Simulation summary

compound  symmetry  functional  electronic DOS at the Fermi energy [per eV per atom]
Nb3Sb2S6  #193  r²SCAN  0.38
CmCuZnP2  P3m1  r²SCAN  0.037
Mn5Rh6Sn intermetallic  #71  r²SCAN  0.43
MgZrAuIn  Pmmm  r²SCAN  0.53
Ti2WAl intermetallic  #123  r²SCAN  0.53
ZrMnPt6 intermetallic  #123  r²SCAN  0.68
lanthanum tin telluride (LaSnTe)  #139  r²SCAN+rVV10  0.60
lanthanum rhodium palladium arsenide (La2Rh4PdAs3)  #115  r²SCAN  0.47
La5Co6  Cmmm  r²SCAN  0.41
CaMg12Zn5  Immm  r²SCAN  0.39
Hf2Zr4Ga3C3  C2/c  r²SCAN  0.30
Mn4AuGeC2  #187  r²SCAN  0.44
Tb2Co2Al intermetallic  #71  r²SCAN  0.70
ZrAgGaAl  Pmmm  r²SCAN  0.33
vanadium carbide (V8C7)  #212  r²SCAN  0.51
barium iridium platinum nitride (Ba2IrPtN)  #123  r²SCAN+rVV10  0.20
Ta3Cr8Si8  Pnma  r²SCAN  0.54
NbRu2Pt intermetallic  #123  r²SCAN  0.69
yttrium ruthenium silicide (YRuSi2)  #62  r²SCAN  0.42
AgScSbS4  Imma  r²SCAN  0.30
Ti3Zn intermetallic  #139  r²SCAN  0.87
Cu2Au3Ga intermetallic  #65  r²SCAN  0.29
Zr3Au2Zn4  C2/m  r²SCAN  0.57
PdCuSn  I4mm  r²SCAN  0.28